Calculated properties

## Ni2Sn (space group P63/mmc)
DFT (PBEsol) results
bulk modulus: 170 GPa

## Ca5V2O10 (100) surface (space group P21/c)
r2SCAN+U results
ionization potential: 5.31 eV